Simulation summary

* Y2SiIBr (P3m1, #156): r2SCAN meta-GGA volume per atom 32 A^3/atom
* Fe3O7As (R3m, #160): r2SCAN+U mass density 4.41 g/cm^3, E_hull (compound itself excluded from the hull) 19 meV atom⁻¹
* GeTe (R-3m): r2SCAN+D4 mass density 5.76 g/cm^3, E_hull (compound itself excluded from the hull) -36 meV atom⁻¹ [experiment: GeTe (R3m): density = 6.14 g/cm³]
* Fe4CuS4 (Pmm2, #25): HSE06 hybrid DFT theoretical E_g^dir 0.56 eV
* Ag3O (P-31m, #162): optB86b-vdW mass density 9.26 g/cm^3, E_hull (compound itself excluded from the hull) -11 meV atom⁻¹, electronic density of states at the Fermi level N(E_F) 0.18 per eV per atom
* ScLaF6 (C2, #5): r2SCAN meta-GGA magnetic moment 0.0 μB/atom
* inverse spinel copper(II) gallate (Imma, #74): r2SCAN meta-GGA theoretical E_g 1.2 eV [experiment: CuGa2O4 (amorphous): optical gap = 3.59 eV (film, as-deposited by RF sputtering, not crystallized, Tauc plot)]
* ZrNBr (R-3m): r2SCAN+D3 mass density 5.48 g/cm^3, E_hull (compound itself excluded from the hull) -183 meV atom⁻¹